A 2D slab of BiSbTe3 (space group R3m, #160) (layer number N = 1) was studied in r2SCAN+D3(BJ) (remark: doubtful), where its EA equals 4.2 eV.

Within optB88-vdW, a 2D slab of platinum disulfide (space group P-3m1, #164) (layer number N = 1) is found to have an EA of 4.7 eV.

A neutral sulfur-site vacancy (V_S) (site 3 of 3) in a sheet of Pt4SeS7 (36-atom supercell) was studied in HSE06 (remark: doubtful), where its EA equals 5.0 eV.

the (11-20) Mg2AsI surface (space group R3m, #160) (11.0 Å slab) was studied in PBEsol, where its EA equals 3.8 eV.